* CoHfNiSi3 (R3m), biaxially strained by +1.5% in the (0001) plane: HSE06 theoretical band gap 0.00 eV